DFT results

* Cu2GaSnTe4 (space group I-42m): r²SCAN+rVV10 Bader volume averaged over Cu sites 17.2 Å3, Bader volume averaged over Ga sites 18.5 Å3, Bader volume averaged over Sn sites 29.4 Å3, Bader volume averaged over Te sites 37.8 Å3
* K2BaMnV2O8 (space group P-3m1): r²SCAN+U shear modulus μ 37.7 GPa, Young's modulus of elasticity 96.4 GPa, Poisson ratio 0.28, volumetric mass density 4.00 g/cc, inverse volume compressibility 73.1 GPa, Ranganathan–Ostoja-Starzewski anisotropy index 0.24
* La2Ag3In4Ga (space group P-4m2): r²SCAN magnitude of CQ(Ga) 18.3 MHz, highest pure quadrupole resonance frequency of gallium 9.17 MHz
* MgCrB4 (space group P6/mmm, no. 191): r²SCAN B0 175 GPa
* Y3ScO6 (space group Cmc2_1, no. 36): r²SCAN second-order elastic constant C44 55.3 GPa, second-order elastic constant C55 57.1 GPa, second-order elastic constant C66 32.6 GPa
* Hf2NbRh5 (space group Pbam): r²SCAN E_form -0.81 eV/atom
* Ca3LaMn4O12 (space group Pm): r²SCAN+U (remark: metallic, and in good metals electrons carry most of the heat) Pugh's ductility index (B/G) 2.04, longitudinal sound velocity vL 7.67 km s⁻¹, speed of sound (transverse waves) 4.18 km s⁻¹, average sound velocity 4.66 km s⁻¹, Debye temperature (ΘD) 627 K, minimum phonon thermal conductivity 1.8 W/m-K
* P4ON6 (space group Pnnm): r²SCAN Bader volume averaged over P sites 3.4 Å3, Bader volume averaged over O sites 15.2 Å3, Bader volume averaged over N sites 18.0 Å3
* Sb2Se (space group C2/m): r²SCAN+rVV10 Sb 5s partial density of states at the Fermi level per eV per Sb atom 0.053, Sb 5p partial density of states at the Fermi level per eV per Sb atom 0.32, Se 4p partial density of states at the Fermi level per eV per Se atom 0.14
* Mg2NiCl6 (space group C2/m, no. 12): r²SCAN+U+rVV10 minimum nickel–chlorine bond distance d_min 2.41 Å, minimum magnesium–chlorine bond distance d_min 2.48 Å
* LiFePuO6 (space group P4_2nm, no. 102): r²SCAN+U mean atomic volume 11.4 Å3/atom
* Zr5FePb3 (space group P63/mcm): r²SCAN E_form -0.34 eV/atom
* Hf4RuRh3 (space group I4/mmm, no. 139): r²SCAN volume-specific absorption cross-section σ_abs/V of a small sphere in H₂O (400–700 nm) 17 μm²/μm³, volume-specific absorption cross-section σ_abs/V of a small sphere in H₂O (700–1350 nm) 7.2 μm²/μm³
* ZrInSn2 (space group P4/mmm, no. 123): r²SCAN ħω_p (intraband, unscreened) 5.08 eV, smallest principal Drude plasma energy ħω_p 4.94 eV, lowest plasmon energy ħω_pl 14.13 eV, localized surface plasmon resonance quality factor −ε1/ε2 at 633 nm 0.39, total solar absorptance of an opaque surface 35 %, T_lum (film thickness 10 nm) 17 %
* SrPdPtAl5 (space group Imm2, no. 44): r²SCAN second-order elastic constant C44 45.4 GPa, second-order elastic constant C55 50.5 GPa, second-order elastic constant C66 64.7 GPa
* C7H6MnN4O2 (space group P2_1/c, no. 14): r²SCAN+rVV10 Bader volume averaged over Mn sites 9.9 Å3, Bader volume averaged over C sites 9.5 Å3, Bader volume averaged over O sites 15.1 Å3, Bader volume averaged over N sites 13.0 Å3, Bader volume averaged over H sites 5.2 Å3